Computed values

Calculations on cubic Laves phase NaAu<sub>2</sub> with WC yield a density of electronic states g(E) within roughly 0.2 eV on either side of the Fermi level of 0.228 states/eV per atom. Calculations on Ni<sub>3</sub>Pd [Fm-3m] (at 2.5 GPa) with PBE yield a density of electronic states g(E) within roughly 0.2 eV on either side of the Fermi level of 1.538 states/eV per atom, a ⟨v<sub>F</sub>⟩ of 2.449 10⁵ m/s, a spin polarization near the Fermi level of -64.60 % and a largest single-site spin moment (m<sub>max</sub>) of 0.650 μ_B. With revPBE, we obtain for Fe3CoB4 [Imm2] (+0.5% uniaxial strain along [100]) a density of electronic states g(E) within roughly 0.2 eV on either side of the Fermi level of 0.515 states/eV per atom, a spin polarization near the Fermi level of -58.00 % and a largest single-site spin moment (m<sub>max</sub>) of 1.728 μ_B. With PBEsol, we obtain for NbRu<sub>2</sub>Ti [Fm-3m] (remark: doubtful) a density of electronic states g(E) within roughly 0.2 eV on either side of the Fermi level of 0.838 states/eV per atom. Calculations on Ti<sub>2</sub>CS<sub>2</sub> [I4/mmm] (+1% biaxial strain in the (001) plane, other dimensions held) with LDA (remark: doubtful) yield a density of electronic states g(E) within roughly 0.2 eV on either side of the Fermi level of 0.296 states/eV per atom. With LDA, we obtain for TaMoS<sub>3</sub>Se [P3m1] a density of electronic states g(E) within roughly 0.2 eV on either side of the Fermi level of 0.419 states/eV per atom. Calculations on SnSSe [R3m] (on the lattice of WSSe) with PBE+D3(BJ) yield a density of electronic states g(E) within roughly 0.2 eV on either side of the Fermi level of 0.574 states/eV per atom and a ⟨v<sub>F</sub>⟩ of 7.265 10⁵ m/s. With PBE, we obtain for RuPd [R-3m] a density of electronic states g(E) within roughly 0.2 eV on either side of the Fermi level of 1.439 states/eV per atom, a ⟨v<sub>F</sub>⟩ of 3.793 10⁵ m/s and a structural energy difference relative to the P4/mmm form of -44.73 meV per atom.